DFT results

RbAlTeS in Cc by HSEsol → calculated smallest direct band-gap energy E_g,dir 3.73 eV, density 3.41 g cm⁻³, formation energy ΔE_cp relative to the most competing phases 17 meV/atom
Cd2VO3(PO4) in P21/m by r2SCAN+U → atomic volume 13.2 Å3/atom